Compound & Symmetry & Case & Method & Remark & Result \\
\hline
InGaS2 & P63mc & +3% (0001) biaxial strain & r2SCAN+D3(BJ) & - & mean electron mass 0.17 electron masses \\
GaB2N2P & P3m1 & - & DFT-PBE & - & theoretical smallest direct gap 0.834 eV \\
PtH4 & I41md & +1% biaxial strain in the (001) plane & DFT-PBEsol & without LO-TO splitting & top optical phonon 2286 cm⁻¹ \\
GeSi7 & Pm & - & DFT-r2SCAN & - & mean distance from the Ge site to its 4 nearest neighbours 2.392 Å \\
BaCaSn2O6 & P4/mmm & - & WC & doubtful & hole mass (harmonic mean over directions) 1.008 m_e \\
LuGdIn2 & Fm-3m & - & MACE-MPA-0 (machine-learned potential) & - & energy of formation -0.45 eV per atom \\
Pd3HgCd3Sn & Pm & +2% biaxial strain in the (100) plane & DFT-PBE & - & lattice constant a 5.704 Å; lattice constant b 4.584 Å; lattice constant c 6.193 Å; density 10.33 g/cm³; mean distance to the nearest neighbour 2.810 Å; shortest distance from Pd to its first shell of neighbours 2.810 Å \\
IrNi7Si8 & Cm & +2% biaxial strain in the (001) plane & DFT-PBEsol & - & volume 12.4 Å³ per atom \\